When an O vacancy in amorphous Ga-Zn oxide (Ga:Zn = 1:1) (162-atom sample no. 3) is calculated with HISS (remark: a learned potential made the glass; not checked against measurements), the long-range migration barrier from the deepest site (charge +2) is 1.76 eV. When H_i in low-density a-InGaZnO₄ (ρ = 4.75 g/cm³) (sample #3, 168 atoms) is calculated with HISS (remark: a learned potential made the glass; the activation energy is too high, to judge by measurements), the long-range migration barrier from the deepest site (charge +1) is 1.92 eV. When oxygen vacancy in amorphous In–Ga–Zn–O (In:Ga:Zn = 1:2:1) (sample #4, 171 atoms) is calculated with HSE06 (relaxed in HSE06) (remark: a learned potential made the glass; not checked against measurements; corrected for the glass's own relaxation), the long-range migration barrier from the deepest site (charge +2) is 1.86 eV. When H at an interstitial site in amorphous In-Zn oxide (In:Zn = 5:1 at. ratio) (sample #4, 174 atoms) is calculated with DFT-HSE06 (remark: a learned potential made the glass; the activation energy is too high, to judge by measurements), the long-range migration barrier from the deepest site (charge +1) is 1.51 eV. We ran DFT-r2SCAN on an O vacancy in amorphous Ga2O3 (180-atom sample no. 6) (remark: a learned potential made the glass; not checked against measurements; corrected for the glass's own relaxation) and found that its long-range migration barrier from the deepest site (charge +2) is 1.82 eV. When H_i defect in amorphous In-Ga-Zn oxide, cation ratio In:Ga:Zn = 5:1:6 (sample #2, 162 atoms) is calculated with DD-PBE0 (remark: a learned potential made the glass; the activation energy is too high, to judge by measurements), the long-range migration barrier from the deepest site (charge +1) is 1.12 eV. When H at an interstitial site in amorphous In-Ga oxide (In:Ga = 2:1 at. ratio) (sample mean) is calculated with HISS (remark: a learned potential made the glass; the activation energy is too high, to judge by measurements), the long-range migration barrier from the deepest site (charge +1) is 1.44 eV. We ran DFT-r2SCAN on oxygen vacancy in amorphous In–Ga–Zn–O (In:Ga:Zn = 1:4:1) (sample #6, 174 atoms) (remark: a learned potential made the glass; not checked against measurements) and found that its long-range migration barrier from the deepest site (charge +2) is 1.59 eV. We ran DFT-r2SCAN on V_O in amorphous Ga-Zn-O (Ga:Zn = 1:2 at. ratio) (sample #6, 156 atoms) (remark: a learned potential made the glass; not checked against measurements) and found that its long-range migration barrier from the deepest site (charge +2) is 1.18 eV. When interstitial H in amorphous In-Zn oxide (In:Zn = 1:2) (156-atom sample no. 3) is calculated with DFT-HSE06 (remark: a learned potential made the glass; the activation energy is too high, to judge by measurements), the long-range migration barrier from the deepest site (charge +1) is 1.48 eV. We ran HSE06 (relaxed in HSE06) on H_i defect in amorphous In-Ga-Zn oxide, cation ratio In:Ga:Zn = 4:2:3 (sample #2, 168 atoms) (remark: a learned potential made the glass; the activation energy is too high, to judge by measurements) and found that its long-range migration barrier from the deepest site (charge +1) is 1.48 eV. When H_i defect in amorphous In-Ga-Zn oxide, cation ratio In:Ga:Zn = 2:2:1 (sample #6, 168 atoms) is calculated with HISS (remark: a learned potential made the glass; the activation energy is too high, to judge by measurements; corrected for the glass's own relaxation), the long-range migration barrier from the deepest site (charge +1) is 1.33 eV. We ran DFT-r2SCAN on H at an interstitial site in amorphous In-Ga oxide (In:Ga = 1:1 at. ratio) (sample #8, 180 atoms) (remark: a learned potential made the glass; the activation energy is too high, to judge by measurements) and found that its long-range migration barrier from the deepest site (charge +1) is 1.52 eV. We ran HSE06 (relaxed in HSE06) on H_i defect in amorphous In-Ga-Zn oxide, cation ratio In:Ga:Zn = 3:2:1 (sample #6, 174 atoms) (remark: a learned potential made the glass; the activation energy is too high, to judge by measurements) and found that its long-range migration barrier from the deepest site (charge +1) is 1.39 eV. We ran DD-PBE0 on oxygen vacancy in amorphous In–Ga–Zn–O (In:Ga:Zn = 2:1:1) (sample #1, 171 atoms) (remark: a learned potential made the glass; not checked against measurements; corrected for the glass's own relaxation) and found that its long-range migration barrier from the deepest site (charge +2) is 1.55 eV. When H at an interstitial site in amorphous In-Ga oxide (In:Ga = 1:2 at. ratio) (sample #5, 180 atoms) is calculated with DFT-r2SCAN (remark: a learned potential made the glass; the activation energy is too high, to judge by measurements), the long-range migration barrier from the deepest site (charge +1) is 1.37 eV.